Task: estimate the HSE result for the (110) surface of Sc2PdAg (P4/mmm) (14.1 Å film) (remark: doubtful: the k-mesh, or the interpolation on it, may be too coarse).
Answer: near-Fermi-level density of states (DOS, window half-width ≈ 0.2 eV) 0.594 states/eV per atom